First-principles data

CHfN3Ti3 (space group P4/mmm) was studied in PET-OMat-S (machine-learned potential), where its cell volume per atom equals 10.4 Å^3/atom.
Within vdW-DF-C09, CuF3 (space group C2/m) (remark: doubtful: the run may have ended in a false, metastable or unconverged electronic or spin state) is found to have a total magnetic moment per atom of 0.00 μB/atom.
Within EAM (force field), Cu5Ta (space group P-62m) is found to have a frequency of the lowest Γ-point optical mode (negative values denote imaginary frequencies) of 101.1 1/cm.
Within SG4, C2H3AgClN (space group P2_1/m) (at 4.5 GPa) is found to have a conduction-band effective mass of 1.66 m_0.
Within r²SCAN, Bi2Ge3O9 (space group P63/m) (+1.5% biaxial strain in the (0001) plane) is found to have a strain energy per atom of 1.719 meV per atom and an average of the two in-plane principal stresses (tension taken as positive) of 1.447 GPa.
In6IrO12 (space group R-3) (uniaxial [0001] strain of +1%) was studied in GGA-PBEsol, where its strain energy per atom equals 0.597 meV per atom and its uniaxial normal stress (compression negative) equals 1.720 GPa.
Within HSE03, ordered Al0.875In0.125P (space group P-3m1) is found to have a calculated bandgap energy of 0.00 eV.
Co3Cu2Ni (space group P4mm) was studied in EAM (force field), where its C44 equals 93.71 GPa, its ν_VRH equals 0.315, its longitudinal sound speed in the polycrystalline material equals 5.123 km/s, its vt (polycrystal) equals 2.662 km/s and its Debye temperature ΘD from the average sound velocity equals 394.7 K.
A nanosheet of Hg6S3Se2Te (+2.4% in-plane biaxial strain) was studied in r²SCAN (remark: doubtful), where its ionization potential equals 5.66 eV.
Ge2NbV (space group P-6m2) (at 5 GPa) was studied in GGA-PBEsol, where its D(E) averaged from about 0.2 eV below to about 0.2 eV above EF equals 0.999 states/eV per atom, its ⟨vF⟩ equals 2.335 10⁵ m/s, its degree of spin polarisation around EF equals 50.69 % and its maximum local spin moment equals 1.387 Bohr magnetons.
Within WC, Mg3MoN3 (space group Cmcm) is found to have a D(E) averaged from about 0.4 eV below to about 0.4 eV above EF of 0.132 states/eV per atom.
Within GGA-PBEsol, In3Ga4PAs6 (space group R3m) is found to have a cell volume per atom of 24.7 Å^3/atom.
Within PET-OMAD-S (machine-learned potential), Pb2Hg2SSe3 (space group P3m1) is found to have a cell volume per atom of 32.1 Å^3/atom.
Within HSE06, Eu3SnTe5Zn (space group R3m) (biaxial ε∥ = +3%, (0001) plane) is found to have a maximum local spin moment of 6.972 Bohr magnetons.
Within HSE06, AgCl6Mo (space group R-3) is found to have a total magnetic moment per atom of 0.12 μB/atom.
Within TASK, HfS3 (space group P2_1/m) (uniaxial [100] strain of +1.5%) is found to have a conduction-band effective mass of 0.62 m_0.
AgSnSr (space group P-6m2) was studied in r²SCAN, where its formation energy equals -0.56 eV atom⁻¹.
Within AM05, Ge2In4La2Rh (space group I4/mmm) (remark: doubtful: it includes the strain energy of another functional's geometry) is found to have a formation energy of -0.59 eV atom⁻¹.
Within HSE06, LiF5 (space group I41/amd) is found to have a calculated minimum vertical band gap of 1.900 eV.
Within GGA-PBEsol, ScInS2 (space group R3m) is found to have a cell volume per atom of 21.5 Å^3/atom.
Within PET-OMat-S (machine-learned potential), Ni6InGaN (space group P42/mmc) is found to have a vt (polycrystal) of 2.424 km/s and a Debye temperature ΘD from the average sound velocity of 359.4 K.
wurtzite-stannite Cu2GeS4Zn (space group Pmn2_1) (uniaxial [010] strain of -0.8%) was studied in r²SCAN, where its cell volume per atom equals 18.5 Å^3/atom.
Within r²SCAN, FeRu4In5 (space group P4/mmm) is found to have a total magnetic moment per atom of 0.26 μB/atom.
Within DSH, NaLi2MoF6 (space group R-3) is found to have a total magnetic moment per atom of 0.30 μB/atom.